Calculated properties

* Hf2ZrS5Se (Cm): PET-OMat-S+D3(BJ) (machine-learned potential) lowest optical phonon at the zone centre (negative if imaginary) 59.20 cm⁻¹
* hexagonal tungsten vanadium sulfide (WVS4) (No. 187), neutral vanadium self-interstitial, 24-atom simulation cell, with respect to the elemental phases: rev-vdW-DF2 (remark: doubtful: the cells may differ in a second way, such as a distortion that only some of them made, so their differences needn't come from the stated change) formation energy -1.02 eV
* hexagonal ordered NiP0.5As0.5 (No. 187), (11-20) face, thickness t = 3.5 Å: DFT-LDA surface energy 1.02 J/m²
* hexagonal Sc-Al compound Sc2Al (No. 194), (10-10) face, thickness t = 12.7 Å: DFT (PBE) density of states within about 0.2 eV of the Fermi level 1.015 states/eV per atom
* omega-phase zirconium, point defect Ti_Zr (11-fold site), 2.78% Ti-doped: DFT-LDA density of states within about 0.4 eV of the Fermi level 1.052 states/eV per atom
* orthorhombic ordered In0.5Ga0.25Al0.25Sb0.5As0.5 (No. 25): PET-OMat-S (machine-learned potential) formation energy -0.19 eV per atom
* MoReSn2S8 (P3m1), neutral S vacancy (site 1 of 8), 36-atom cell: DFT-LDA density of states within about 0.4 eV of the Fermi level 0.341 states/eV per atom
* tetragonal SnSiTe (No. 129), isolated sheet, 1L: r2SCAN+rVV10 work function 5.14 eV
* rhombohedral gallium indium nitride (Ga2InN3) (No. 146): DFT (PBEsol) computed widest gap near the Fermi level 0.821 eV, computed gap between filled and empty levels 0.821 eV
* trigonal HgCd2S2Se (No. 156), (11-20) face, thickness t = 8.5 Å: DFT (PBE) computed smallest direct gap 1.194 eV
* orthorhombic hafnium titanium carbide (Hf2TiC3) (No. 71), (001) face, thickness t = 19.1 Å: DFT (PBE) density of states within about 0.2 eV of the Fermi level 0.242 states/eV per atom
* BN (P-6m2), sheet, 3 layers: DFT (r2SCAN) ionization energy 6.00 eV
* CdI2-type ferrous chloride, isolated sheet, 1L: PET-OMat-S (machine-learned potential) (remark: doubtful: it includes the strain energy of another functional's geometry) formation energy -0.90 eV per atom
* osbornite (titanium nitride), (001) face, thickness t = 12.6 Å: DFT (PBE) work function 2.86 eV; vs experiment: TiN (Fm-3m): work function 3.9 eV (device electrode)
* rhombohedral lithium iron germanide (LiFe6Ge4) (No. 166), (10-11) face, thickness t = 8.4 Å: PET-OMat-S (machine-learned potential) (remark: not the ground state) surface energy 1.46 J/m²
* orthorhombic ordered In0.5Ga0.5As0.75P0.25 (No. 42): DFT (PBEsol) mean distance from P to its 4 nearest neighbours 2.465 Å